HISS gives a substitutional Be impurity at the Si site adjacent to a substitutional Mg impurity at the Si site in 4H-carborundum in P63mc, No. 186 (both on k sites of Si, spin moment 0 μB in charge state -2 and 1 μB in charge state -3, metastable in charge state -3) (remark: the spin is unsure; the pair isn't bound at some charges) a ΔQ (-2/-3) of 1.73 amu^½ Å and a largest atom displacement on changing charge state, -2/-3 of 0.27 Å. HISS gives Bi on Ga's site in beta-Ga2O3 in C2/m (on the Ga site with 6 O neighbours at a mean 2.00 Å, net spin 1 μB at charge +1 and 0 μB at charge 0) a ΔQ (+1/0) of 1.91 amu^½ Å and a largest atom displacement on changing charge state, +1/0 of 0.14 Å. r²SCAN gives a substitutional W impurity at the Hf site adjacent to a H interstitial in hafnium zirconate in Pc, No. 7 (total magnetic moment 2 μB for q = +1 and 1 μB for q = 0, metastable configuration at q = 0) a ΔQ (+1/0) of 2.93 amu^½ Å and a largest atom displacement on changing charge state, +1/0 of 0.19 Å. HSE06 predicts that a substitutional Ni impurity at the La site in hexagonal lanthanum sesquioxide in P-3m1, No. 164 (μ_tot(q = +1) = 4 μB, μ_tot(q = 0) = 3 μB) (remark: the same atoms are lower as another defect) has a ΔQ (+1/0) of 3.62 amu^½ Å and a largest atom displacement on changing charge state, +1/0 of 0.25 Å.